First-principles data

According to DFT-PBEsol, a neutral Vac_Ge center in a sheet of germanium monosulfide (Ge-rich limit, 32-atom supercell) has an energy of formation of 2.17 eV.

According to PET-OMat-S (machine-learned potential), a neutral Vac_Fe center in ScRuFe2C (P4/mmm, #123) (30-atom supercell, referenced to the pure elements) has an energy of formation of 1.24 eV.

According to DFT-PBEsol, a neutral Vac_S center (next to 3 Cr and 1 Zn) in MnZnCr4S8 (F-43m, #216) (28-atom supercell, referenced to the pure elements) has an energy of formation of 3.50 eV.

According to PET-MAD-S 1.6 (machine-learned potential), a neutral Vac_C center in Y6C2N (C2/m, #12) (36-atom supercell, referenced to the pure elements) has an energy of formation of 2.21 eV.

According to SevenNet-l3i5 (machine-learned potential), a neutral Ta vacancy in TaRuGe (P-6m2) (36-atom cell, from the pure elements) has an energy of formation of 1.24 eV.

According to DFT-PBEsol, a neutral Vac_O center (site 1 of 2) in La2IrRhP2O2 (P-4m2, #115) (32-atom supercell, referenced to the pure elements) has an energy of formation of 5.18 eV.

According to BEEF-vdW, a neutral Vac_S center in Cu3AsS4 (P-43m, #215) (32-atom supercell, referenced to the pure elements) (remark: doubtful: it includes the strain energy of another functional's geometry) has an energy of formation of 0.74 eV.

According to DFT (LDA), a neutral Si vacancy (site 4 of 9) in Sn7Si9 (Cm) (48-atom cell, Si-rich) (remark: doubtful: it includes the strain energy of another functional's geometry) has an energy of formation of -0.09 eV.

At the DFT (LDA) level, a neutral Sc vacancy (site 1 of 2) in YSc3Al2N6 (C2/m) (36-atom cell, from the pure elements) (remark: doubtful: it includes the strain energy of another functional's geometry) shows an energy of formation of 10.17 eV.

At the r2SCAN+SOC level, a neutral Pt-on-Ag antisite in Pt2AgGa2 (P4/mbm) (30-atom cell, from the pure elements) (remark: doubtful: it includes the strain energy of another functional's geometry) shows an energy of formation of 0.05 eV.

At the DFT-r2SCAN level, a neutral Vac_Pt center in RuPt (R-3m, #166) (Pt-rich limit, 32-atom supercell) shows an energy of formation of 1.31 eV.

According to DFT-HSE06, a neutral Vac_Ge center in BaAu2GeSn (P4/nmm, #129) (30-atom supercell, referenced to the pure elements) (remark: doubtful: it includes the strain energy of another functional's geometry) has an energy of formation of 1.20 eV.

According to DFT-r2SCAN, a neutral Vac_P center (site 2 of 2) in Al6P2AsSb3 (P3m1, #156) (48-atom supercell, referenced to the pure elements) (remark: doubtful) has an energy of formation of 3.98 eV.

At the DFT-PBEsol level, a neutral Sn vacancy (site 1 of 2) in AuSn2Sb (R3m) (28-atom cell, from the pure elements) (remark: doubtful) shows an energy of formation of 0.49 eV.

At the DFT-HSE06 level, a neutral Pt vacancy (site 2 of 3) in Pt5Sn (Cmmm) (36-atom cell, Sn-rich) (remark: doubtful: it includes the strain energy of another functional's geometry) shows an energy of formation of 0.59 eV.

At the PET-OMat-S (machine-learned potential) level, a neutral Si-on-Ru antisite in MgRuSi4 (Fmmm) (24-atom cell, from the pure elements) shows an energy of formation of 4.28 eV.

According to DFT-r2SCAN, a neutral Vac_Ga center (site 4 of 7) in Ga7AlAs7Sb (R3m, #160) (48-atom supercell, referenced to the pure elements) has an energy of formation of 3.65 eV.

According to rSCAN, a neutral Si-on-Co antisite in CoPdSi4 (R-3m) (24-atom cell, from the pure elements) (remark: doubtful: it includes the strain energy of another functional's geometry) has an energy of formation of 3.75 eV.

At the r2SCAN+SOC level, a neutral Vac_Pt center in LaPtInGa2 (P4/nmm, #129) (30-atom supercell, referenced to the pure elements) (remark: doubtful: it includes the strain energy of another functional's geometry) shows an energy of formation of 1.96 eV.

At the DFT-PBEsol level, a neutral Ta_Nb center (site 1 of 2) in ordered Ta0.2Nb0.8C (R-3m, #166) (40-atom supercell, referenced to the pure elements) shows an energy of formation of -0.11 eV.

According to MACE-MPA-0 (machine-learned potential), a neutral Hf_Al center (site 2 of 2) in Sr3Al2Hf3O12 (R3, #146) (40-atom supercell, referenced to the pure elements) has an energy of formation of -1.50 eV.

At the PET-OMat-S (machine-learned potential) level, a neutral Ru_Cu center in SrRuCuO5 (C2/c, #15) (32-atom supercell, referenced to the pure elements) shows an energy of formation of -1.24 eV.

At the r2SCAN+rVV10 level, a neutral Cr_Ca center in Ca2CrTaO6 (C2/m, #12) (40-atom supercell, referenced to the pure elements) (remark: not the ground state) shows an energy of formation of 4.52 eV.

At the DFT-PBEsol level, a neutral Vac_Zn center (site 1 of 3) in Sr4Zn3Ge (Pmm2, #25) (32-atom supercell, referenced to the pure elements) shows an energy of formation of 0.62 eV.

According to r2SCAN+D3(BJ), a neutral Vac_Y center in YSc4AlN6 (Pmm2, #25) (48-atom supercell, referenced to the pure elements) has an energy of formation of 8.99 eV.

At the DFT-HSE06 level, a neutral K_Na center in KNaS (P4/nmm, #129) (24-atom supercell, referenced to the pure elements) (remark: doubtful: it includes the strain energy of another functional's geometry) shows an energy of formation of 0.64 eV.

At the r2SCAN+D4 level, a neutral Cu vacancy (site 4 of 4) in AgCu8In3 (P3m1) (36-atom cell, from the pure elements) (remark: doubtful: it includes the strain energy of another functional's geometry) shows an energy of formation of 0.94 eV.

At the vdW-DF3-opt2 level, a neutral Vac_Mg center (site 2 of 2) in Mg2Hg5Te7 (Cm, #8) (42-atom supercell, referenced to the pure elements) (remark: doubtful: it includes the strain energy of another functional's geometry) shows an energy of formation of 3.36 eV.

According to MS0, a neutral Vac_Y center (next to 2 As, 3 Bi and 1 Sb) in Y6As2SbBi3 (P-1, #2) (36-atom supercell, referenced to the pure elements) (remark: doubtful: it includes the strain energy of another functional's geometry) has an energy of formation of 4.62 eV.

At the DFT-PBEsol level, a neutral Vac_Cd center (next to 1 Se and 3 Te) in Cd3Hg2Se2Te3 (Cm, #8) (30-atom supercell, referenced to the pure elements) (remark: doubtful) shows an energy of formation of 2.35 eV.

According to r2SCAN+D4, a neutral Vac_Zn center (site 3 of 5) in Mg2HgZn5S8 (P3m1, #156) (64-atom supercell, referenced to the pure elements) (remark: doubtful: the cell isn't fully relaxed) has an energy of formation of 4.60 eV.

At the DFT-PBEsol level, a neutral Vac_Al center (site 1 of 4) in Al3P2As (P-4m2, #115) (48-atom supercell, referenced to the pure elements) shows an energy of formation of 4.97 eV.